Computed values

DFT-r2SCAN predicts that an O vacancy defect adjacent to La incorporated on the Hf sublattice (VO–LaHf) in monoclinic HfO2 (on the O site with 3 Hf neighbours at a mean 2.08 Å, net spin 1 μB at charge 0 and 0 μB at charge -1) has a configuration-coordinate difference ΔQ between the q = 0 and q = -1 equilibrium geometries of 2.72 amu^½ Å and a largest atom displacement on changing charge state, 0/-1 of 0.15 Å.